Simulation summary

harmonic transition-state theory on RPBE//rev-vdW-DF2 gives the reaction C2H4* → 2 CH2* on Si-terminated C49-TiSi2(021) (axes a < c < b) a base-10 logarithm of the forward reaction rate constant in s⁻¹ at 200 °C of 3.3, a base-10 logarithm of the forward reaction rate constant in s⁻¹ at 300 °C of 5.0, a base-10 logarithm of the forward reaction rate constant in s⁻¹ at 400 °C of 6.2, a log10(k_rev/s⁻¹) at 300 °C, per site at unit coverages of 4.9 and a log10 of the reactive sticking probability at 300 °C of -7.7.
harmonic transition-state theory on r²SCAN+rVV10//rev-vdW-DF2 predicts that the reaction MoH2(EtCp)2* → MoH2(EtCp)* + (EtCp)* on Mo(110) (remark: the same calculation in rev-vdW-DF2 missed its lab check on barriers; it probably has a faster way to split) has a base-10 logarithm of the forward reaction rate constant in s⁻¹ at 200 °C of 8.5, a base-10 logarithm of the forward reaction rate constant in s⁻¹ at 300 °C of 9.3, a base-10 logarithm of the forward reaction rate constant in s⁻¹ at 400 °C of 9.8, a log10(k_rev/s⁻¹) at 300 °C, per site at unit coverages of 5.1 and a log10 of the reactive sticking probability at 300 °C of 0.0.